Simulation summary

With r2SCAN meta-GGA, we obtain for TaWZn4 in F-43m, no. 216 a states at the Fermi level per eV per atom of its element (Ta 5d) of 0.46, a states at the Fermi level per eV per atom of its element (W 5d) of 0.68 and a states at the Fermi level per eV per atom of its element (Zn 3d) of 0.016.
With r2SCAN meta-GGA, we obtain for Ti2TaC2 in C2/c, no. 15 a states at the Fermi level per eV per atom of its element (Ti 3d) of 0.62, a states at the Fermi level per eV per atom of its element (Ta 5d) of 0.51 and a states at the Fermi level per eV per atom of its element (C 2p) of 0.097.
With r2SCAN meta-GGA, we obtain for SrPtAs2 in P2/m, no. 10 a states at the Fermi level per eV per atom of its element (Sr 4d) of 0.095, a states at the Fermi level per eV per atom of its element (Pt 5d) of 0.051, a states at the Fermi level per eV per atom of its element (As 4s) of 0.015 and a states at the Fermi level per eV per atom of its element (As 4p) of 0.093.
With r2SCAN meta-GGA, we obtain for Nb4Ni4Si7 in I4/mmm, no. 139 a states at the Fermi level per eV per atom of its element (Nb 4d) of 0.94, a states at the Fermi level per eV per atom of its element (Ni 3d) of 0.31 and a states at the Fermi level per eV per atom of its element (Si 3p) of 0.14.
With r2SCAN meta-GGA, we obtain for IrPdZn5 in P4/mmm, no. 123 a states at the Fermi level per eV per atom of its element (Ir 5d) of 0.50, a states at the Fermi level per eV per atom of its element (Pd 4d) of 0.13 and a states at the Fermi level per eV per atom of its element (Zn 3d) of 0.010.
With r2SCAN meta-GGA, we obtain for Ta2NiRh in P4mm, no. 99 a states at the Fermi level per eV per atom of its element (Ta 5d) of 0.39, a states at the Fermi level per eV per atom of its element (Ni 3d) of 0.29 and a states at the Fermi level per eV per atom of its element (Rh 4d) of 0.44.
With r2SCAN meta-GGA, we obtain for Sc6PtP2Se3 in C2/m, no. 12 a states at the Fermi level per eV per atom of its element (Sc 3d) of 0.80, a states at the Fermi level per eV per atom of its element (Pt 5d) of 0.10, a states at the Fermi level per eV per atom of its element (P 3p) of 0.055 and a states at the Fermi level per eV per atom of its element (Se 4p) of 0.075.
Calculations on MnAg3Au4 in I4/mmm, no. 139 with r2SCAN meta-GGA yield a states at the Fermi level per eV per atom of its element (Mn 3d) of 0.26, a states at the Fermi level per eV per atom of its element (Ag 4d) of 0.040 and a states at the Fermi level per eV per atom of its element (Au 5d) of 0.080.
Calculations on Cs2TlAg2Br7 in I4/mmm, no. 139 with r2SCAN+rVV10 yield a states at the Fermi level per eV per atom of its element (Tl 6s) of 0.00, a states at the Fermi level per eV per atom of its element (Tl 6p) of 0.001, a states at the Fermi level per eV per atom of its element (Ag 4d) of 0.29 and a states at the Fermi level per eV per atom of its element (Br 4p) of 0.21.
Calculations on BaAg2Sb2 in P4/nmm, no. 129 with r2SCAN+rVV10 yield a states at the Fermi level per eV per atom of its element (Ba 5d) of 0.22, a states at the Fermi level per eV per atom of its element (Ag 4d) of 0.094, a states at the Fermi level per eV per atom of its element (Sb 5s) of 0.029 and a states at the Fermi level per eV per atom of its element (Sb 5p) of 0.54.
Calculations on ordered TiIn0.2Al0.8 in P4/mmm, no. 123 with r2SCAN meta-GGA yield a states at the Fermi level per eV per atom of its element (Ti 3d) of 1.26, a states at the Fermi level per eV per atom of its element (In 5s) of 0.017, a states at the Fermi level per eV per atom of its element (In 5p) of 0.22 and a states at the Fermi level per eV per atom of its element (Al 3p) of 0.19.
Calculations on pyrochlore In2Ir2O7 with r2SCAN meta-GGA yield a states at the Fermi level per eV per atom of its element (In 5s) of 0.096, a states at the Fermi level per eV per atom of its element (In 5p) of 0.049, a states at the Fermi level per eV per atom of its element (Ir 5d) of 1.25 and a states at the Fermi level per eV per atom of its element (O 2p) of 0.17.
Calculations on Cs2LaCu3F12 in R-3m, no. 166 with r2SCAN meta-GGA yield a states at the Fermi level per eV per atom of its element (La 5d) of 0.00, a states at the Fermi level per eV per atom of its element (La 4f) of 0.00, a states at the Fermi level per eV per atom of its element (Cu 3d) of 0.16 and a states at the Fermi level per eV per atom of its element (F 2p) of 0.014.
With r2SCAN meta-GGA, we obtain for Pt6AuAl in P4/mmm, no. 123 a states at the Fermi level per eV per atom of its element (Pt 5d) of 1.08, a states at the Fermi level per eV per atom of its element (Au 5d) of 0.33 and a states at the Fermi level per eV per atom of its element (Al 3p) of 0.13.
With r2SCAN meta-GGA, we obtain for Ti3Ir2Zn in P4/mmm, no. 123 a states at the Fermi level per eV per atom of its element (Ti 3d) of 1.11, a states at the Fermi level per eV per atom of its element (Ir 5d) of 0.69 and a states at the Fermi level per eV per atom of its element (Zn 3d) of 0.017.
Calculations on Sc2MgAu in P4/mmm, no. 123 with r2SCAN meta-GGA yield a states at the Fermi level per eV per atom of its element (Sc 3d) of 1.12 and a states at the Fermi level per eV per atom of its element (Au 5d) of 0.089.
With r2SCAN meta-GGA, we obtain for La6NiRu2 in C2/m, no. 12 a states at the Fermi level per eV per atom of its element (La 5d) of 0.91, a states at the Fermi level per eV per atom of its element (La 4f) of 0.071, a states at the Fermi level per eV per atom of its element (Ni 3d) of 0.10 and a states at the Fermi level per eV per atom of its element (Ru 4d) of 0.18.
With r2SCAN+rVV10, we obtain for PtTe in R-3m, no. 166 a states at the Fermi level per eV per atom of its element (Pt 5d) of 0.24, a states at the Fermi level per eV per atom of its element (Te 5s) of 0.018 and a states at the Fermi level per eV per atom of its element (Te 5p) of 0.55.
With r2SCAN meta-GGA, we obtain for ScSe in P63/mmc, no. 194 a states at the Fermi level per eV per atom of its element (Sc 3d) of 0.81 and a states at the Fermi level per eV per atom of its element (Se 4p) of 0.032.
With r2SCAN meta-GGA, we obtain for AgInMo2O8 in C2, no. 5 a states at the Fermi level per eV per atom of its element (Ag 4d) of 0.42, a states at the Fermi level per eV per atom of its element (In 5s) of 0.082, a states at the Fermi level per eV per atom of its element (In 5p) of 0.015, a states at the Fermi level per eV per atom of its element (Mo 4d) of 0.21 and a states at the Fermi level per eV per atom of its element (O 2p) of 0.049.
With r2SCAN meta-GGA, we obtain for ordered Sr0.5Ca0.5La7 in P4/mmm, no. 123 a states at the Fermi level per eV per atom of its element (Sr 4d) of 0.45, a states at the Fermi level per eV per atom of its element (Ca 3d) of 0.38, a states at the Fermi level per eV per atom of its element (La 5d) of 0.76 and a states at the Fermi level per eV per atom of its element (La 4f) of 0.082.
Calculations on ZrPdCuGa in F-43m with r2SCAN meta-GGA yield a states at the Fermi level per eV per atom of its element (Zr 4d) of 0.69, a states at the Fermi level per eV per atom of its element (Pd 4d) of 0.16, a states at the Fermi level per eV per atom of its element (Cu 3d) of 0.14, a states at the Fermi level per eV per atom of its element (Ga 4s) of 0.014 and a states at the Fermi level per eV per atom of its element (Ga 4p) of 0.25.
With r2SCAN+rVV10, we obtain for BaSrPtGe in R3m, no. 160 a states at the Fermi level per eV per atom of its element (Ba 5d) of 0.42, a states at the Fermi level per eV per atom of its element (Sr 4d) of 0.37, a states at the Fermi level per eV per atom of its element (Pt 5d) of 0.20, a states at the Fermi level per eV per atom of its element (Ge 4s) of 0.029 and a states at the Fermi level per eV per atom of its element (Ge 4p) of 0.48.
With r2SCAN+rVV10, we obtain for TaNbCSe2 in P3m1, no. 156 a states at the Fermi level per eV per atom of its element (Ta 5d) of 0.25, a states at the Fermi level per eV per atom of its element (Nb 4d) of 0.30, a states at the Fermi level per eV per atom of its element (C 2p) of 0.055 and a states at the Fermi level per eV per atom of its element (Se 4p) of 0.13.